monoclinic hafnium(IV) oxide (space group P2$_1$/c, No. 14), Ti-Li pair (Ti$_{\mathrm{Hf}}$–Li$_{\mathrm{i}}$), charge 0, spin 1/2, about C1 symmetry, nucleus: Hf with 7 O at 2.04 to 2.25 Å, 3.37 Å from the atom with the most spin | DD-PBE0 on HSE06 geometries (remark: hardly checked against measurements for such a metal; the isotropic part lacks core polarization) | ¹⁷⁷Hf isotropic hyperfine parameter a$_{iso}$: 6.52 MHz | ¹⁷⁷Hf anisotropic hyperfine parameter b (A∥ = a + 2b): -0.20 MHz